Calculated properties

Q: What does r²SCAN give for MnRhAl (space group P4/mmm, tetragonal)?
A: The ΔHf is -0.71 eV per atom.

Task: estimate the r²SCAN result for Fe3N3H2 (space group P1).
Answer: ΔHf -0.09 eV per atom

Q: What does r2SCAN+U give for CuMoO2 (space group R-3m)?
A: The ΔHf is -1.44 eV per atom.

Q: What does r²SCAN give for GdIn3O6 (space group P2/c)?
A: The ΔHf is -2.29 eV per atom.

Q: What does r²SCAN give for Zr4V2CH (space group Fd-3m) (no spin)?
A: The ΔHf is -0.19 eV per atom.

Q: What does r²SCAN give for Ga5Ge3 (space group C2/m, monoclinic)?
A: The ΔHf is 0.05 eV per atom.

Task: estimate the r²SCAN result for LaAlZrO5 (space group Pbam, orthorhombic).
Answer: ΔHf -3.53 eV per atom

Task: estimate the r²SCAN result for GdZn3O4 (space group P-3m1, trigonal).
Answer: ΔHf -1.87 eV per atom